DFT results

| Formula | Space group | System | Method | Work function φ [eV] | experiment |
|---|---|---|---|---|---|
| TiNbSi$_{4}$ | No. 38 | (010)-oriented surface, 3.6 Å film | DFT-PBE | 4.66 | - |
| L12 MnNi$_{3}$ | - | (111)-oriented surface, 8.1 Å film | DFT-PBEsol | 4.97 | - |
| NiCdSn$_{2}$ | - | (10$\bar{1}$0) thin film, about 7 Å thick (on the ordered crystal's own axes), with Pb for the outermost Sn | DFT (LDA) | 4.21 | - |
| CdSb4 | P21/c | (001) surface, 13.6 Å film | DFT (LDA) | 4.72 | - |
| FeCo$_{2}$NiB$_{2}$ | No. 42 | (110)-oriented surface, 7.2 Å film | optB86b-vdW | 4.85 | - |
| GeAlAsSe | No. 123 | (110)-oriented surface, 5.5 Å film | optB88-vdW | 4.47 | - |
| Zr3Ga2 | P4/mbm | (100) surface, 10.9 Å film | DFT (LDA) | 3.92 | - |
| alpha-Ta | - | (110)-oriented surface, 13.9 Å film | RPBE | 4.80 | work function = 4.8 eV (single crystal, (110) face, linear temperature fit extrapolated to 0 K, thermionic emission) |